Task: estimate the r²SCAN on HSE06 geometries result for the complex formed by substitutional beryllium on the gallium site and substitutional lithium on the gallium site in monoclinic Ga<sub>2</sub>O<sub>3</sub> (net charge -2, electron spin 1/2, host Ga sites with 4 bonds to O averaging 1.84 Å and 6 averaging 2.00 Å, symmetry close to C1).
Answer: total spin-up minus spin-down population of the Be atoms -0.01 electrons, total spin-up minus spin-down population of the Ga atoms -0.01 electrons, total spin-up minus spin-down population of the Li atoms 0.00 electrons and total spin-up minus spin-down population of the O atoms 1.03 electrons